We ran r²SCAN+rVV10 on the reaction Ru(tmm)(CO)3 → Ru(tmm)(CO)2* + CO* (Ru(tmm)(CO)3 = tricarbonyl(trimethylenemethane)ruthenium) at a full inhibitor layer of 1,2-ethanedithiol (bound by ethanedithiol → C2H5S2* + ½ H2; 3.2 per nm²) on bare Ru(0001) (1.57 nm² cell) (remark: not checked against measurements; from a constrained structure, not a true saddle; the inhibitors move aside, over an unknown barrier; the top may be a constrained point on the way into the layer) and found that its transition-state energy (relative to the separated reactants) is -0.24 eV and its shift of the transition-state energy by the inhibitor (inhibited less uninhibited surface, each at its best site) is 3.70 eV.

When the initial uptake of tris(cyclopentadienyl)lanthanum with no inhibitor on bare TiN(100) versus amorphous SiO2 with 4.1 OH per nm² (precursor at 10 Pa) is calculated with transition-state theory on rev-vdW-DF2//r²SCAN+rVV10 (no better than guessing on published processes) (remark: this method missed its lab check on sticking probabilities; first steps on ideal surfaces, not a film's selectivity; one patch of a glass that a learned potential made; the limits are for a further step that takes 1 s or no time; the slab has a lower form; this approach missed its lab check on selectivity; uptake on TiN(100) may be too high), the lower limit of log10 of the uptake rate on TiN(100) over that on SiO2 (150 °C) is -6.3, the lower limit of log10 of the uptake rate on TiN(100) over that on SiO2 (250 °C) is -6.0, the lower limit of log10 of the uptake rate on TiN(100) over that on SiO2 (350 °C) is -5.7, the upper limit of log10 of the uptake rate on TiN(100) over that on SiO2 (150 °C) is 0.0, the upper limit of log10 of the uptake rate on TiN(100) over that on SiO2 (250 °C) is -0.1 and the upper limit of log10 of the uptake rate on TiN(100) over that on SiO2 (350 °C) is -0.3.

When the reaction Ru(tmm)(CO)3 → Ru(tmm)(CO)2* + CO* (Ru(tmm)(CO)3 = tricarbonyl(trimethylenemethane)ruthenium) at a full inhibitor layer of (dimethylamino)dimethyl(octyl)silane (bound by SiMe2(nOct)(NMe2) → SiC12H28N* + ½ H2; 1.3 per nm²), less one molecule per cell, on clean Cu(111) surface (surface cell area 1.48 nm²) is calculated with rev-vdW-DF2//r²SCAN+rVV10 (remark: not checked against measurements), the transition-state energy (relative to the separated reactants) is -0.17 eV, the activation barrier (from the adsorbed state) is 0.46 eV, the shift of the transition-state energy by the inhibitor (inhibited less uninhibited surface, each at its best site) is -0.12 eV and the reaction energy (from the separated reactants to the adsorbed products) is -1.07 eV.

When the reaction Ru(acac)(CO)2* + H2 → RuH(CO)2* + Hacac on Cu2O(100) with 5.6 bridging OH per nm² (a model of copper's native oxide), carrying the product of O-H* + Ru(acac)2(CO)2 → O-Ru(acac)(CO)2* + Hacac (1.43 nm² cell, gas at 10 Pa) is calculated with transition-state theory on r²SCAN+rVV10 (remark: not checked against measurements; a lower path may exist; the precursor's own reaction is doubtful; the reference surface relaxed to a lower form; the surface rearranged as it relaxed), the log10 of the net rate per site in s⁻¹, ignoring competing reactions (150 °C) is -8.7, the log10 of the net rate per site in s⁻¹, ignoring competing reactions (250 °C) is -6.6, the log10 of the net rate per site in s⁻¹, ignoring competing reactions (350 °C) is -5.2 and the log10 of the net rate per site in s⁻¹, ignoring competing reactions (450 °C) is -4.2.

When MoOCl4 adsorbed on hydroxylated rutile SnO2(110) with terminal and bridging OH at 4.7 and 4.7 per nm² respectively (surface cell area 1.29 nm²) is calculated with transition-state theory on HSE06-D3(BJ)//r²SCAN+rVV10 (remark: not checked against measurements; a lower, reacted state exists; includes a surface proton's move; sensitive to the slab's thickness), the Arrhenius activation energy of molecular desorption (250 °C) is 1.42 eV, the log10 of the rate constant of molecular desorption in s⁻¹ (150 °C) is 0.4, the log10 of the rate constant of molecular desorption in s⁻¹ (250 °C) is 3.6, the log10 of the rate constant of molecular desorption in s⁻¹ (350 °C) is 5.8 and the log10 of the rate constant of molecular desorption in s⁻¹ (450 °C) is 7.4.

We ran transition-state theory on rev-vdW-DF2//r²SCAN+rVV10 on dicobalt hexacarbonyl tert-butylacetylene adsorbed on a full inhibitor layer of (dimethylamino)trimethylsilane (bound by SiMe3(NMe2) + H* → SiC3H9* + C2H7N; 2.8 per nm²), less one molecule per cell, on amorphous SiO2 with 4.1 OH per nm² (1.45 nm² cell, gas at 10 Pa) (remark: not checked against measurements; one patch of a glass that a learned potential made; the slab has a lower form; with estimated vibrations) and found that its log10 of the equilibrium fractional coverage by the intact molecule, ignoring reactions (250 °C) is -8.3.

We ran transition-state theory on optB88-vdW//r²SCAN+rVV10 on the reaction Ru(acac)2(CO)2 → C12H13O6Ru* + H* (by C-H scission, with the H going to the surface's N; Ru(acac)2(CO)2 = bis(acetylacetonato)dicarbonylruthenium) at a full inhibitor layer of aniline (bound by aniline → C6H6N* + ½ H2; 4.5 per nm²) on bare TiN(100) (1.78 nm² cell, gas at 10 Pa) (remark: not checked against measurements; from a constrained structure, not a true saddle; the final products' energy is unknown; with estimated vibrations) and found that its log10 of the net rate per site in s⁻¹, ignoring competing reactions (150 °C) is -44.8, its log10 of the net rate per site in s⁻¹, ignoring competing reactions (250 °C) is -37.3 and its log10 of the net rate per site in s⁻¹, ignoring competing reactions (350 °C) is -32.1.

When tricarbonyl(trimethylenemethane)ruthenium adsorbed on germanium (100) surface, 2×1 dimer reconstruction, with one hydrogen atom on each dimer atom (surface cell area 1.28 nm²) is calculated with rev-vdW-DF2//r²SCAN+rVV10 (remark: not checked against measurements), the molecular adsorption energy (negative if bound) is -0.35 eV.